formula; theory; remark; adsorption energy from the free atom (negative if bound) [eV]
isolated Co adatom on Cu(100) covered with 0.25 ML of S; DFT (PBEsol); "the same calculation in r2SCAN+rVV10 missed its lab check on metal adatoms; the added element's arrangement is assumed"; -4.387
a single Ta adatom on Ru(10-10); RPBE; "the same calculation in r2SCAN+rVV10 missed its lab check on metal adatoms; the program warned about an electronic state; the slab's magnetism may be an artefact"; -7.421
a single Sb adatom on Mo(100); r2SCAN+rVV10; "not checked against measurements; the slab's magnetism may be an artefact"; -5.484